formula & case & theory & remark & result \\
\hline
reaction Co(Me-amd)2* → Co(CH3NC(CH3)NCH2)(Me-amd)* + H* on Co/Si-terminated CoSi(100) precovered with 2.6 Me-amd per nm² & 1.56 nm² cell, Me-amd: N,N'-dimethylacetamidinate & rev-vdW-DF2 & this method missed its lab check on clean surfaces' barriers; the surface itself rearranges; the layer rearranges into a higher form than its reference, and a lower one may exist; any barrier to entering the layer is left out & transition-state level on the energy profile, with the gas-phase reactant as zero -0.44 eV \\
4-layer GaS with AbbA BccB CbbC BaaB stacking & registry given bottom first, anions in caps & r2SCAN+rVV10 & not checked against measurements & interlayer binding energy per interface 15.58 meV/Å²; change in electrostatic potential from the bottom vacuum to the top vacuum -20.3 mV; OOP 2D polarization (positive when pointing up) -0.180 pC/m \\